DFT results

With HSE, we obtain for interstitial Ni in monoclinic HfO2 (P21/c) (net spin 1 μB at charge +3 and 0 μB at charge +2) (remark: the host also self-traps holes; such barriers missed their lab check, and real ones can be far lower) a classical hole-capture energy barrier from the crossing of the configuration-coordinate curves, initial charge +2 of 0.04 eV and a ΔEb for h⁺ capture (Marcus), initial charge state +2 of 0.04 eV. Calculations on a Li substitutional on Zr in m-zirconia (charge -2, spin 1/2, about C1 symmetry, nucleus: O with 3 Zr at 2.05 to 2.20 Å, 2.72 Å from the atom with the most spin) with HSE (remark: this charge is never the stable one) yield a ¹⁷O A-tensor eigenvalue of smallest magnitude of -2.51 MHz, a ¹⁷O A-tensor eigenvalue of intermediate magnitude of -2.87 MHz, a ¹⁷O principal hyperfine coupling constant (largest in magnitude) of -24.8 MHz and an A_iso^core(¹⁷O) of 6.08 MHz. Calculations on an O atom (bonded to 2 Hf at 1.91 to 1.97 Å with an angle of 122°; 2.3 Å from the defect's centre; 1.2 Å into the amorphous HfO2 from the interface) at an O vacancy (charge +2; 3.1 Å into the amorphous HfO2 from the interface) in a stack of amorphous HfO2/monolayer MoS2 stack with HSE06 ΔSCF on HSE06+D3(BJ) geometries (remark: atoms' shifts narrowly missed their lab check; one small model of the interface) yield a ΔBE(O 1s) vs. the interior mean of defect-free amorphous HfO2 of -0.02 eV. With PBEsol + Kubo-Greenwood, we obtain for randomly placed Al vacancies in Ni3Al (Pm-3m) (5.8 per 100 lattice sites, or 23% of the Al sites, begun with parallel moments, atoms at rest, averaged over directions, two spin channels in parallel) (remark: spin mixing could raise it; spin-orbit coupling, which is left out, would probably raise it; any ferromagnetism of this host is weak, and may not be real) a residual electrical resistivity of 29.3 μΩ cm and a residual resistivity per unit defect concentration of 5.1 μΩ cm per % of sites. With transition-state theory with Eckart tunneling on ωB97M-V//ωB97X-D3(BJ), we obtain for the gas-phase protolysis Si(NH2)3(OCH3) + NH3 → Si(NH2)4 + CH3OH (remark: this method missed its lab check on rates) a high-pressure-limit log₁₀(reaction efficiency per collision) at 100 °C of -21.4, a high-pressure-limit log₁₀(reaction efficiency per collision) at 200 °C of -18.0, a high-pressure-limit log₁₀(reaction efficiency per collision) at 300 °C of -15.8 and a high-pressure-limit log₁₀(reaction efficiency per collision) at 400 °C of -14.2. Calculations on a Ga atom (bonded to 5 O; 3.32 Å from the defect) at an O vacancy (charge +2; the missing O was bonded to 4 In; nearest metals In at 2.3 Å, In at 2.4 Å, In at 2.4 Å, Zn at 2.8 Å and In at 3.3 Å) in amorphous multicomponent oxide with In, Ga and Zn cations in a mole ratio of 1:1:2 with r²SCAN (remark: such values missed their lab check; a learned potential made the glass; includes a lasting rearrangement of the glass) yield a ⁷¹Ga quadrupole coupling C_Q (eQV_zz/h) of 16.6 MHz and a quadrupolar asymmetry parameter ηQ of 0.77. Calculations on the etch step (*N)SiF3 + HF(g) → *NH + SiF4(g) (HF breaking the last Si-N back bond; once the site has reacted with 2 HF) on amorphous Si3N4 surface terminated with 4.3 NH2 and 4.3 NH per nm² (at the Si that starts bonded to F at 1.58, F at 1.58, F at 1.58 and N at 1.67 Å, whose 1.67 Å bond breaks, 1.16 nm² cell) with HSE06-D3(BJ)//r²SCAN+rVV10 (remark: r2SCAN+rVV10 missed its lab check on barriers; a higher saddle may lie on the way; its edge-sharing tetrahedra may be unusually reactive; one patch of a glass that a learned potential made; one site of one small amorphous model; the surface is metastable, as it has a lower form) yield a barrier height ΔE‡ above the adsorbed pre-reaction complex of 1.42 eV, a transition state energy ETS referenced to the free reactants of 0.65 eV and a ΔE‡_rev (adsorbed products → TS) of 1.00 eV. With LC-ωPBE-D3(BJ)/SMD//B3LYP-D4, we obtain for the aqueous oxidation of the Si-H bond of Si(OH)-H on an edge of a ten-atom cage cut from silicon and capped with H, as on a (100) face (a cluster model of silicon) by peracetic acid with HF (3 further explicit waters, etchant at 1 mol/L, its parts already together, an alternative to the lowest path found, one-step oxidation) (remark: this method missed its lab check) a Δ‡G at 25 °C (greatest increase from the reactants or any preceding local minimum) of 137.9 kJ/mol. Calculations on the gas-phase silylation ZrF4 + SiH2Cl2 → Zr(SiHCl2)F3 + HF with transition-state theory with Eckart tunneling on ωB97M-V//ωB97X-D3(BJ) (remark: not checked against measurements) yield a high-pressure-limit log₁₀(reaction efficiency per collision) at 100 °C of -32.9, a high-pressure-limit log₁₀(reaction efficiency per collision) at 200 °C of -26.9, a high-pressure-limit log₁₀(reaction efficiency per collision) at 300 °C of -23.0 and a high-pressure-limit log₁₀(reaction efficiency per collision) at 400 °C of -20.2. With DD-PBE0 on HSE06 geometries, we obtain for interstitial H next to interstitial H in ZrSiO4 (I41/amd) (charge -1, spin 1/2, about C1 symmetry, nucleus: Zr with 8 O at 2.19 to 2.33 Å and 1 H at 2.31 Å, with the most spin) (remark: this charge is never the stable one) a site spin magnetisation (Voronoi-cell integration) of 0.595 electrons. With HSE06 on r²SCAN geometries, we obtain for Ni on Ga's site at the Ga core of the perfect 60° dislocation in GaAs (F-43m) (Burgers vector 1/2⟨110⟩, line along ⟨110⟩, glide plane (111), core structure: glide set, with a 5/7 ring and a single period, one defect per 16.0 Å of line) (remark: not checked against measurements; includes the potential of a charged line, which depends on the cell) a core-site defect level (0/-1) above bulk Ev of 0.67 eV. Calculations on the etch step CF3I(g) → CF3 (on 1 Si) + I (on 1 Si) (CF3I breaking its C-I bond) on bare Si(111), with adatoms and rest atoms (2×2) (1.54 nm² cell) with HSE06-D3(BJ)//r²SCAN+rVV10 (remark: not checked against measurements) yield a barrier height measured from the adsorbed state of 0.39 eV, an apparent activation barrier relative to the separated reactants of -0.18 eV and an Eb,rev of 3.21 eV. Calculations on Zn2SnO4 (P4122) with Sb on 6.25% of the Zn sites (1.5×10²¹ cm⁻³) (periodic array of neutral dopants, site beside 4 O, at the undoped r2SCAN lattice, site symmetry 2, no spin-orbit coupling) with r²SCAN (remark: not checked against measurements) yield a shift with doping of the lowest-lying state of the split conduction band minimum (CBM) of -1.443 eV, a spectral weight of the lowest level of the split conduction band edge of 40 %, a doping-induced energy shift of the second level from the bottom of the split CB edge manifold of 0.581 eV and an unfolding weight of the second CBM sublevel in order of increasing energy of 57 %. With RPBE//r²SCAN+rVV10, we obtain for the reaction 1/2 H2(g) → H(surface) on monolayer-H-terminated 4H-SiC(000-1), one H per surface C atom, after adsorbing 2.0 H per nm² (0.98 nm² cell) (remark: r2SCAN+rVV10 missed its lab check on metals; a rebuilt layer, which a real surface needn't reach; on the hexagonally stacked one of this polytype's two terraces) a mean differential reaction energy over the range from zero to this coverage of 0.39 eV. Calculations on S diffusion along the Σ27 (115)[1-10] symmetric tilt grain boundary in fcc Cu with RPBE (remark: the same calculation in r2SCAN missed its lab check) yield a segregation energy, E_seg, with respect to the most stable bulk site in Cu (negative for attraction) of -0.27 eV. Calculations on a 2-atom Mn cluster on the bare InP(110) surface (lowest form found, unreacted with the surface) with HSE06+D3(BJ)//r²SCAN+rVV10 (remark: the same calculation in r2SCAN+rVV10 missed its lab check; an atom lies within the surface; a much lower form may have been missed; rests on an intact structure that is metastable against reacting with the surface; the heaped form may be barely stable, or a saddle) yield an Eb/n relative to isolated gas-phase atoms (positive = bound) of 2.16 eV.